Calculated properties

Formula & Space group & System & Method & Single-axis r.m.s. atomic displacement √⟨u²⟩ of Zn at T = 298 K (r2SCAN meta-GGA) [Å] \\
\hline
ZnPd$_2$Ca$_2$ & Immm, no. 71 & element: Zn & r2SCAN, harmonic & 0.108 \\